First-principles data

r²SCAN+rVV10 gives Ruddlesden-Popper Sr4Zr3O10 ((001) film at 0% biaxial strain, space group P21/c) (remark: not checked against measurements; the Ruddlesden-Popper cell can't hold tilts that may lower it) a proportion of the valence band edge derived from oxygen states of 0.96, a fraction of Zr character at the bottom of the conduction band of 0.85, a fraction of Sr character at the bottom of the conduction band of 0.09 and a fraction of O character at the bottom of the conduction band of 0.05. r²SCAN+rVV10 gives NaCl-type CaO with 2 Be substituted for Ca per 16 formula units (single stress-free SQS cell, P-1) (remark: not checked against measurements) a proportion of the valence band edge derived from oxygen states of 0.95, a proportion of the valence band edge derived from calcium states of 0.05, a fraction of Ca character at the bottom of the conduction band of 0.94 and a fraction of O character at the bottom of the conduction band of 0.05. r²SCAN+rVV10 predicts that BaTiO₃ perovskite with 4 Ba→K and 4 Ti→Ta substitutions per 8 formula units (one SQS, cell shape and volume relaxed to zero stress, space group Cc) (remark: not checked against measurements) has a proportion of the valence band edge derived from oxygen states of 0.99, a fraction of Ta character at the bottom of the conduction band of 0.55, a fraction of Ti character at the bottom of the conduction band of 0.39 and a fraction of O character at the bottom of the conduction band of 0.05. r²SCAN+rVV10 predicts that RP Ba₅Ti₄O₁₃ (stress-free, space group Fmm2) (remark: not checked against measurements) has a proportion of the valence band edge derived from oxygen states of 0.99, a fraction of Ti character at the bottom of the conduction band of 0.90 and a fraction of O character at the bottom of the conduction band of 0.09. r²SCAN+rVV10 predicts that Pb/F co-substituted rutile TiO₂ (1 Ti-site Pb and 2 O-site F per 16 f.u.) (lowest-energy configuration found, zero stress, space group C2) (remark: not checked against measurements; the rutile cell can't hold a distortion that may lower it) has a proportion of the valence band edge derived from oxygen states of 0.42, a proportion of the valence band edge derived from lead states of 0.34, a proportion of the valence band edge derived from titanium states of 0.23, a fraction of Ti character at the bottom of the conduction band of 0.95 and a fraction of O character at the bottom of the conduction band of 0.05. r²SCAN+rVV10 predicts that perovskite-phase PbTiO₃ with Zr occupying 2 of the Ti sites in 8 formula units (single stress-free SQS cell, P4mm) (remark: not checked against measurements; functionals give different forms of the perovskite cell) has a proportion of the valence band edge derived from oxygen states of 0.67, a proportion of the valence band edge derived from lead states of 0.32, a fraction of Ti character at the bottom of the conduction band of 0.89 and a fraction of Zr character at the bottom of the conduction band of 0.07. r²SCAN+rVV10 gives perovskite SrHfO3 with 2 Bi for Sr and 1 Sr vacancy in 8 formula units (lowest arrangement found, stress-free, space group Pm) (remark: not checked against measurements) a proportion of the valence band edge derived from oxygen states of 0.80, a proportion of the valence band edge derived from bismuth states of 0.16, a fraction of Bi character at the bottom of the conduction band of 0.53, a fraction of O character at the bottom of the conduction band of 0.32, a fraction of Hf character at the bottom of the conduction band of 0.10 and a fraction of Sr character at the bottom of the conduction band of 0.05. r²SCAN+rVV10 predicts that an anatase cell of 12 TiO₂ units with 2 Mg and 4 Sb occupying Ti positions (lowest-energy configuration found, relaxed to zero stress, space group P-1) (remark: not checked against measurements) has a proportion of the valence band edge derived from oxygen states of 0.97, a fraction of Ti character at the bottom of the conduction band of 0.89 and a fraction of O character at the bottom of the conduction band of 0.09. r²SCAN+rVV10 gives anatase TiO2 with 1 Sc for Ti and 1 P for Ti in 16 formula units (lowest arrangement found, stress-free, space group P1) (remark: not checked against measurements) a proportion of the valence band edge derived from oxygen states of 0.96 and a fraction of Ti character at the bottom of the conduction band of 0.97.